Simulation summary

K2FeSe2 (Ibam)
functional: r2SCAN+rVV10
net magnetic moment μ: 0.80 μB per atom

CoFe₁₀Pt (P-1)
functional: DFT (LDA)
net magnetic moment μ: 2.35 μB per atom

KNdO₂ (R-3m), +1% biaxial strain in the (10-10) plane
functional: DFT-PBEsol
net magnetic moment μ: 0.75 μB per atom

AgIn₂MnTe₄ (I-42m)
functional: HSE12s
net magnetic moment μ: 0.58 μB per atom